When a neutral vacancy on the germanium sublattice (V_{Ge}) (next to 3 Ge and 1 Sn) in trigonal Ge2Sn (P-3m1) (24-atom supercell, Sn-rich conditions) is calculated with GGA-PBE, the E_form is 0.5 eV.

When a trigonal Ge3SSeTe(11-20) slab (P3m1) (film thickness 9.9 Å) is calculated with GGA-PBE, the EA is 4.0 eV.

When a cubic YTh3(111) slab (Pm-3m) (film thickness 11.5 Å) is calculated with GGA-PBEsol, the surface energy per unit area is 1.1 J/m2.

When a rhombohedral B2AsSb(11-20) slab (R3m) (film thickness 3.5 Å) is calculated with r²SCAN, the E_vac − E_VBM is 5.3 eV.

When a 2D sheet of In3Sb3SeS5Te3 is calculated with LDA, the calculated electronic band gap is 0.7 eV.

When an α-cristobalite silica(001) slab (P41212) (film thickness 12.4 Å) is calculated with HSE, the E_vac − E_VBM is 9.3 eV. In the lab, SiO2 (amorphous) shows an ionisation energy of 9.4 eV.

We ran PET-MAD-S 1.6 (machine-learned potential) on AgCu2AuSn2 (I4mm) and found that its lowest optical phonon frequency at Γ (imaginary shown as negative) is 43.17 cm^-1.

When a substitutional mercury impurity at the aluminum site (Hg_{Al}) in Heusler NbRu2Al (1 in every 8 substituted) is calculated with SevenNet-l3i5 (machine-learned potential), the energy of substitution is 3.0 eV.